Mn$_{\mathrm{i}}$ diffusion in Ta$_4$N$_3$ (I4/mmm, No. 139) (defect rock salt, vacancies ordered) was studied in DFT (r2SCAN) (remark: not checked against measurements; the ideal crystal is unstable in this method; a lower path may be missing), where its E$_m$ (3D) equals 2.27 eV and its transition-state solution energy of Mn, highest saddle, vs. elemental bulk Mn equals 7.46 eV.
Within DFT (r2SCAN), Pt migration by the vacancy mechanism in rock-salt ZrN (Fm-3m) (path: the lowest for long-range travel, on Zr's site, paired with a vacancy of Zr) (remark: not checked against measurements) is found to have an E$_m$ of 3.27 eV, a ΔV$_m$ (> 0 if the migration barrier rises under compression) of 3.7 Å^3, a rate of change of the diffusion barrier with equibiaxial tensile strain in the (001) plane, lowest value over orientations of -136 meV/%, a maximum ∂E$_m$/∂ε$_{biax}$ over orientations, (001) plane, tensile strain positive of -66 meV/%, a (∂E$_m$/∂ε)_min over orientations, uniaxial stress along [100], tension positive of -62 meV/% and a max. dE_m/dε over orientations (uniaxial stress ∥ [100], tensile ε > 0) of -5 meV/%.
Within RPBE, diffusion of the pair of substitutional Mn and a vacancy on Si sites along the (114)[1-10] symmetric tilt grain boundary in C11b MoSi2 (remark: not checked against measurements; a path might leave an antisite behind) is found to have a migration barrier E$_m$, [22$\bar{1}$] direction of 4.89 eV, a migration barrier along the easiest direction, referenced to bulk of 1.24 eV and a migration barrier in the easiest direction minus the bulk's, plus the segregation energy of -2.39 eV.
Scandium diffusion via vacancies in tantalum (Im$\bar{3}$m, No. 229) (substituting for Ta, as a complex with a vacant Ta site) was studied in RPBE on r2SCAN geometries (remark: not checked against measurements), where its E$_m$ (3D) equals 0.75 eV, its E$_{saddle}$,max (solute hops) − E$_{min}$ (solute–vacancy pair) equals 0.36 eV and its E$_b$(solute–vacancy), with E$_b$ > 0 for attraction equals 0.54 eV.
Within DFT (r2SCAN), V migration by the vacancy mechanism in RuAl (Pm-3m) (on Al's site, paired with a vacancy of Al) (remark: not checked against measurements; a lower, disordered structure isn't counted; a lower path may be missing; activation energies built on it missed their lab check) is found to have an E$_m$ (3D) of 3.72 eV and an E$_{saddle}$,max (solute hops) − E$_{min}$ (solute–vacancy pair) of 3.72 eV.
P$_{\mathrm{i}}$ diffusion in rhombohedral lanthanum aluminate (path: the lowest for long-range travel, charge -1) was studied in DD-r2SCAN (remark: depends on the cell's size; not checked against measurements), where its E$_m$ equals 1.36 eV.
Within hybrid DFT (HSE06), B$_{\mathrm{i}}$ diffusion in wurtzite beryllium oxide (path: the lowest for long-range travel, charge +3) (remark: depends on the cell's size; not checked against measurements) is found to have an E$_m$ of 1.84 eV, a ΔV$_m$ (> 0 if the migration barrier rises under compression) of 7.4 Å^3, a strain derivative of the migration barrier for biaxial strain in the (001) plane (tensile positive) of -167 meV/%, a (∂E$_m$/∂ε)_min over orientations, uniaxial stress along [100], tension positive of -100 meV/% and a max. dE_m/dε over orientations (uniaxial stress ∥ [100], tensile ε > 0) of -39 meV/%.
W$_{\mathrm{i}}$ diffusion in dinickel silicide (Pnma, No. 62) (lattice constants ordered as b < a < c) was studied in RPBE on r2SCAN geometries (remark: not checked against measurements; the whole cell distorts, so it may depend on the cell's size), where its activation energy for migration in the [010] direction equals 1.77 eV, its E$_m$ (3D) equals 2.16 eV and its transition-state solution energy of W, highest saddle, vs. elemental bulk W equals 5.65 eV.
Within optB86b-vdW on r2SCAN geometries, Mn migration by the vacancy mechanism in MoC (P-6m2) (on C's site, paired with a vacancy of C) (remark: not checked against measurements; activation energies built on it missed their lab check) is found to have a migration barrier within the (001) plane of 2.43 eV, an upper-bound activation energy for migration in three dimensions of 4.39 eV and an E$_{saddle}$,max (solute hops) − E$_{min}$ (solute–vacancy pair) of 1.77 eV.
Silicon vacancy diffusion in iridium monosilicide (Pnma, No. 62) (matrix self-diffusion, conventional cell with b < a < c) was studied in DFT (r2SCAN) (remark: not checked against measurements; activation energies built on it missed their lab check), where its activation energy for migration in the [010] direction equals 1.19 eV and its upper-bound activation energy for migration in three dimensions equals 1.47 eV.
diffusion of the interstitial B along the Σ9 (221)[1-10] symmetric tilt grain boundary in CsCl-type NiAl was studied in DFT (r2SCAN) (remark: not checked against measurements; some host atoms leave their sites in the lowest form), where its migration barrier E$_m$, [1$\bar{1}$0] direction equals 0.79 eV, its migration barrier E$_m$, [11$\bar{4}$] direction equals 1.22 eV, its migration barrier along the easiest direction, referenced to bulk equals 0.54 eV and its migration barrier in the easiest direction minus the bulk's, plus the segregation energy equals -1.43 eV.
Ni$_{\mathrm{i}}$ diffusion in hafnium (P6$_3$/mmc, No. 194) was studied in RPBE on r2SCAN geometries (remark: not checked against measurements; a lower path may be missing; activation energies built on it missed their lab check), where its activation energy for migration in the [001] direction equals 0.36 eV and its upper-bound activation energy for migration in three dimensions equals 0.43 eV.
diffusion of the O self-interstitial along the (100) twin boundary in monoclinic HfO2 (Q = -2) was studied in DFT (r2SCAN) (remark: this method missed its lab check; no finite-size charge correction), where its migration barrier E$_m$, [010] direction equals 0.63 eV, its migration barrier E$_m$, [001] direction equals 0.21 eV and its migration barrier along the easiest direction, referenced to bulk equals -0.02 eV.
diffusion of the pair of substitutional Ge and a vacancy on Al sites along the Σ5 (210)[001] symmetric tilt grain boundary in L12 Al3Sc was studied in DFT (r2SCAN) (remark: not checked against measurements), where its migration barrier E$_m$, [001] direction equals 1.26 eV, its migration barrier E$_m$, [1$\bar{2}$0] direction equals 1.26 eV, its migration barrier along the easiest direction, referenced to bulk equals 0.04 eV and its migration barrier in the easiest direction minus the bulk's, plus the segregation energy equals -1.22 eV.
Tin diffusion via vacancies in molybdenum mononitride (Pnma, No. 62) (substituting for Mo, with an Mo vacancy partner, cell setting b < c < a) was studied in optB86b-vdW on r2SCAN geometries (remark: not checked against measurements; the perfect host can distort, which makes this less sure; a structure wasn't relaxed in its final electronic state; activation energies built on it missed their lab check), where its activation energy for migration in the [010] direction equals 3.05 eV, its upper bound on the migration barrier within the (100) plane equals 3.54 eV, its upper-bound activation energy for migration in three dimensions equals 3.84 eV and its E$_{saddle}$,max (solute hops) − E$_{min}$ (solute–vacancy pair) equals 0.54 eV.
Hf$_{\mathrm{i}}$ diffusion in zinc-blende boron arsenide (path: the lowest for long-range travel, charge +2) was studied in DFT (r2SCAN) (remark: not checked against measurements), where its E$_m$ equals 2.41 eV, its ΔV$_m$ (> 0 if the migration barrier rises under compression) equals 3.4 Å^3, its rate of change of the diffusion barrier with equibiaxial tensile strain in the (001) plane, lowest value over orientations equals -70 meV/%, its maximum ∂E$_m$/∂ε$_{biax}$ over orientations, (001) plane, tensile strain positive equals 2 meV/%, its (∂E$_m$/∂ε)_min over orientations, uniaxial stress along [110], tension positive equals -212 meV/% and its max. dE_m/dε over orientations (uniaxial stress ∥ [110], tensile ε > 0) equals 143 meV/%.
Within PBEsol on r2SCAN geometries, Zn migration by the interstitial mechanism in Ti3SiC2 (P63/mmc) (remark: not checked against measurements) is found to have a migration barrier within the (001) plane of 0.19 eV, an upper-bound activation energy for migration in three dimensions of 7.32 eV and a transition-state solution energy of Zn, highest saddle, vs. elemental bulk Zn of 1.47 eV.
Within DFT (r2SCAN), interstitial vanadium diffusion in tantalum nitride (P$\bar{6}$2m, No. 189) (remark: not checked against measurements) is found to have a migration barrier within the (001) plane of 1.34 eV and an E$_m$ (3D) of 1.49 eV.
Within RPBE on r2SCAN geometries, La migration by the vacancy mechanism in ScAl (Pm-3m) (on Sc's site, paired with a vacancy of Sc) (remark: not checked against measurements; the whole cell distorts, so it may depend on the cell's size; an upper bound; activation energies built on it missed their lab check) is found to have an E$_m$ (3D) of 1.61 eV and an E$_{saddle}$,max (solute hops) − E$_{min}$ (solute–vacancy pair) of 1.14 eV.
Magnesium diffusion via vacancies in rhodium aluminide (Pm$\bar{3}$m, No. 221) (substituting for Al, as a complex with a vacant Al site) was studied in PBEsol on r2SCAN geometries (remark: not checked against measurements; activation energies built on it missed their lab check), where its E$_m$ (3D) equals 2.13 eV and its E$_{saddle}$,max (solute hops) − E$_{min}$ (solute–vacancy pair) equals 2.12 eV.
Within DFT (PBEsol), Mn$_{\mathrm{i}}$ diffusion in zinc-blende SiGe (an ordered alloy, path: the lowest for long-range travel, charge 0) (remark: an unconfirmed saddle; not checked against measurements) is found to have an E$_m$ of 0.60 eV, a ΔV$_m$ (> 0 if the migration barrier rises under compression) of 5.3 Å^3, a rate of change of the diffusion barrier with equibiaxial tensile strain in the (001) plane, lowest value over orientations of -34 meV/%, a maximum ∂E$_m$/∂ε$_{biax}$ over orientations, (001) plane, tensile strain positive of -31 meV/%, a (∂E$_m$/∂ε)_min over orientations, uniaxial stress along [110], tension positive of -21 meV/% and a max. dE_m/dε over orientations (uniaxial stress ∥ [110], tensile ε > 0) of -12 meV/%.
W migration by the vacancy mechanism in V2AlC (P63/mmc) (on Al's site, paired with a vacancy of Al) was studied in HSE06 on r2SCAN geometries (remark: not checked against measurements; a hybrid on so coarse a k-mesh is unreliable in a metal; activation energies built on it missed their lab check), where its migration barrier within the (001) plane equals 1.63 eV and its E$_{saddle}$,max (solute hops) − E$_{min}$ (solute–vacancy pair) equals 1.63 eV.
Within PBEsol on r2SCAN geometries, cobalt diffusion via vacancies in titanium monosilicide (Pnma, No. 62) (substituting for Ti, with an Ti vacancy partner, cell setting b < c < a) (remark: not checked against measurements; activation energies built on it missed their lab check) is found to have an activation energy for migration in the [010] direction of 3.22 eV, an upper-bound activation energy for migration in three dimensions of 3.71 eV and an E$_{saddle}$,max (solute hops) − E$_{min}$ (solute–vacancy pair) of 1.44 eV.
Within DFT (PBEsol), diffusion of the O vacancy along the Σ5 (310)[001] symmetric tilt grain boundary in rock-salt MgO (Q = 0) (remark: the same calculation in r2SCAN missed its lab check; not relaxed in its magnetic state) is found to have a migration barrier E$_m$, [001] direction of 2.65 eV, a migration barrier E$_m$, [1$\bar{3}$0] direction of 2.95 eV, a migration barrier along the easiest direction, referenced to bulk of -1.59 eV and a migration barrier in the easiest direction minus the bulk's, plus the segregation energy of -2.20 eV.